Simulation summary

crystal  space group  system  theory  workfunction [eV]  observed
(100)-oriented LiLaMg2 surface  P4/nmm  -  DFT (r2SCAN)  3.18  -
(110)-oriented CrAlGe surface  Fdd2  -  DFT (r2SCAN)  4.43  -
(10-13)-oriented C40 tantalum disilicide surface  -  -  r2SCAN+rVV10  4.78  TaSi2 (P6222): work function 4.71 eV (298 K)
(105)-oriented RbZn2Sb2 surface  I4/mmm  -  DFT (r2SCAN)  3.71  -
(110)-oriented ZrPd2 surface  I4/mmm  -  DFT (r2SCAN)  4.07  -
Ni2B (dinickel boride)  I4/mcm  (312) slab, no spin  DFT (r2SCAN)  5.10  -
(10-17)-oriented Sc3Zr2N4 surface  R-3m  -  DFT (r2SCAN)  2.66  -
NbO2 (niobium dioxide)  I4_1/a  (110) slab  r2SCAN+rVV10  3.88  -